First-principles data

Q: What does r2SCAN+rVV10 give for Si$_{3}$S$_{7}$ (#1)?
A: The density is 2.17 g/cm³, the energy above competing phases is 8 meV/atom and the cohesive energy is 4.27 eV/atom.

Task: estimate the r2SCAN+U result for MnSn$_{2}$O$_{6}$ (#136).
Answer: density 6.43 g/cm³ and energy above competing phases 35 meV/atom